{"formula": "Ga1 In3 P1 Sb3", "sg": "#160", "case": "at 1 GPa", "xc": "PET-OMat-S (machine-learned potential)", "lowest optical phonon at the zone centre (negative if imaginary) [cm⁻¹]": 23.92}
{"formula": "Fe1 H1 O2", "sg": "#1", "xc": "r2SCAN+rVV10", "largest spin moment on one atom [μB]": 3.945, "observed": "Fe1 H1 O2 (α (goethite), Pnma): ordered moment 4 μB (for Fe)"}
{"formula": "Al1 Pt1", "sg": "#123", "xc": "HSEsol", "volume [Å³/atom]": 14.1}
{"formula": "Al5 Ti1", "sg": "#182", "xc": "PBEsol+SOC", "net magnetic moment [μB/atom]": 0.16}
{"formula": "NaScAg2Cl6", "sg": "R3", "case": "+1.5% biaxial strain in the (0001) plane", "xc": "DD-RSH-CAM", "calculated band gap [eV]": 6.31}
{"formula": "AlGeSb", "sg": "P-3m1", "xc": "GGA-PBEsol", "bulk modulus [GPa]": 54}
{"formula": "Ba4SnP", "sg": "P4/mmm", "case": "on the lattice of Sr4SnP", "xc": "HSE06", "density of states within about 0.2 eV of the Fermi level [states/eV per atom]": 0.541}
{"formula": "Ga1 Ge2 Y1", "sg": "#123", "xc": "HSE06", "formation energy [eV/atom]": -0.46}